splitting of surface-bound MoO<sub>2</sub>(NH<sub>2</sub>)Br into surface-bound MoO<sub>2</sub>(NH<sub>2</sub>) and one bromine adatom on the (001) face of beta-Mo<sub>2</sub>N terminated by molybdenum and nitrogen; harmonic transition-state theory on optB88-vdW//rev-vdW-DF2 (remark: the same calculation in rev-vdW-DF2 missed its lab check on barriers); log10 of the forward rate constant in s⁻¹ at 200 °C 10.3; log10 of the forward rate constant in s⁻¹ at 300 °C 10.7; log10 of the forward rate constant in s⁻¹ at 400 °C 11.0; log10(k<sub>rev</sub>/s⁻¹) at 300 °C, per site at unit coverages 11.7
ionizing electron collision that splits a free VS molecule to give S + V⁺ + 2e; r²SCAN-D4//ωB97X-D3(BJ) (remark: not checked against measurements); thermochemical threshold at 0 K 11.53 eV
BAs in F-43m, coherent twin boundary on (111), a rotation twin, under 3% compressive strain along the plane's normal, counting the work against that constant stress; LDA on r²SCAN geometries (remark: not checked against measurements); fault energy per unit area 25.1 mJ/m²
hydroxylated m-HfO<sub>2</sub>(-111) (2.3 terminal OH and 2.3 μ-OH per nm²), gain peak (mostly the O-H stretch of OH bonded to two Hf) in the infrared difference spectrum (after less before, reacting groups only, field normal to the surface, 20 cm-1 line width) of the step OH* + EtSH → SEt* + H2O, computational cell 1.3 nm² in area; r²SCAN+rVV10 (remark: such values missed their lab check in r2SCAN+rVV10; the product may have lower forms); harmonic frequency 3782 1/cm
reduced-density amorphous InGaZnO<sub>4</sub> (ρ = 4.75 g cm⁻³), O atom (bonded to 1 In, 1 Ga and 1 Zn; 3.97 Å from the defect) at interstitial H (charge -1; as a hydroxyl; nearest metals Ga at 2.3 Å, Zn at 2.5 Å, Ga at 2.7 Å, Ga at 2.8 Å and Zn at 3.0 Å); r²SCAN (remark: such values missed their lab check; a learned potential made the glass; it may ionize in a larger cell; metals trap two of the electrons, and in HSE06 such forms are almost never as stable as charge +1; includes a lasting rearrangement of the glass); C_Q (e²qQ/h) of ¹⁷O 5.01 MHz; asymmetry parameter of the nuclear quadrupole interaction 0.66
gaseous InF3, name: indium trifluoride; ωB97X-D3(BJ); Hirshfeld charge on In 0.99 e; partial charge per F atom (Hirshfeld) -0.33 e
bare Rh(111) slab, Cl atom (bonded to Mo) of intact adsorbed MoO2Cl2, coverage 1.01 × 10¹⁴ cm⁻²; RPBE ΔSCF on r²SCAN+rVV10 geometries (remark: not checked against measurements; at best metastable, as a reacted form is lower; a charge-transfer final state, so the main line may lie higher); Cl 2p3/2 BE shift (after adding the work function of the surface without adsorbates, reference: Cl attached to Mo in MoO<sub>2</sub>Cl<sub>2</sub> vapor) -3.76 eV
wurtzite GaN in P6<sub>3</sub>mc, Cd<sub>Ga</sub> center, lowest-energy configuration for each charge state; DD-r²SCAN (remark: not checked against measurements); trace of the relaxation volume tensor for q = -1, E<sub>F</sub> at the VBM 8.6 Å^3; V<sub>rel</sub> (q = -1, E<sub>F</sub> = CBM) 2.6 Å^3; strain derivative of the defect formation energy, dE_f/dε, for biaxial tension in the (001) plane, q = -1, E<sub>F</sub> at the VBM -145 meV/%; strain coefficient of the formation energy for uniaxial stress along [100], tension positive, charge state q = -1, E<sub>F</sub> = VBM -49 meV/%
model native oxide of Mo: a-MoO<sub>3</sub>, 4.1 OH nm⁻², reaction O-H* + Ru(EtCp)(NC4H4) → O-Ru(EtCp)* + pyrrole (Ru(EtCp)(NC4H4) = (ethylcyclopentadienyl)(pyrrolyl)ruthenium), 1.46 nm² slab cell, gas phase at 10 Pa; transition-state theory on rev-vdW-DF2//r²SCAN+rVV10 (remark: this method missed its lab check on sticking probabilities; an upper limit; from a constrained structure, not a true saddle; one patch of a glass that a learned potential made; with estimated vibrations); log10 of the net turnover frequency in s⁻¹ at 150 °C, neglecting competing reactions 4.2; log10 of the net turnover frequency in s⁻¹ at 250 °C, neglecting competing reactions 4.1; log10 of the net turnover frequency in s⁻¹ at 350 °C, neglecting competing reactions 3.7; log10 of the net turnover frequency in s⁻¹ at 450 °C, neglecting competing reactions 3.1
a-Si<sub>3</sub>N<sub>4</sub> slab terminated by NH<sub>2</sub> (4.3 nm⁻²) and NH (4.3 nm⁻²), reaction N-H* + Mo(NtBu)2(NMe2)2 → N-Mo(NtBu)(NHtBu)(NMe2)2* (Mo(NtBu)2(NMe2)2 = bis(tert-butylimido)bis(dimethylamido)molybdenum), 2.33 nm² of surface per supercell; r²SCAN+rVV10 (remark: not checked against measurements; its edge-sharing tetrahedra may be unusually reactive; one patch of a glass that a learned potential made; the slab has a lower form); ΔE, separated reactants → adsorbed products -0.72 eV
gas-phase reaction Al(CH3CH(CH3)O)(CH3)2 + SiH(NH2)3 → AlH(CH3)2 + Si(NH2)3(OCH(CH3)2), second reactant: a molecular model of a hydride on nitride; surface modeled: silicon nitride; ωB97M-V//ωB97X-D3(BJ); Eckart transmission coefficient for the highest-energy transition state at 100 °C 1; Eckart transmission coefficient for the highest-energy transition state at 200 °C 1; Eckart transmission coefficient for the highest-energy transition state at 300 °C 1; Eckart transmission coefficient for the highest-energy transition state at 400 °C 1
wurtzite AlN with Ga on 4.17% of the cation sites and Lu on 4.17% of the cation sites, stress-free, one quasi-random Al44Ga2Lu2N48 cell; r²SCAN (remark: not checked against measurements); a lattice parameter 3.136 Å; c-axis lattice constant 5.012 Å